First-principles data

Calculations on Mo replacing Al near the interface of amorphous Al2O3 on a single MoS2 layer (at a depth of 2.3 Å in amorphous Al2O3 from interface 1, 4-fold coordinated by O) with r2SCAN+rVV10 (remark: one site in one model; shallow levels aren't counted; includes a wider rearrangement of the stack) yield a stable charge state with the Fermi level at the VBM of monolayer MoS2 of 3 e and a q_stable (E_F = E_CBM of monolayer MoS2) of 1 e.
With TASK, we obtain for S replacing O near the interface of amorphous HfO2 on a single MoS2 layer (at a depth of 1.4 Å in amorphous HfO2 from interface 2, 3-fold coordinated by Hf) (remark: one site in one model; shallow levels aren't counted; includes a wider rearrangement of the stack; its depth differs with its charge) a stable charge state with the Fermi level at the VBM of monolayer MoS2 of 4 e and a q_stable (E_F = E_CBM of monolayer MoS2) of 0.00 e.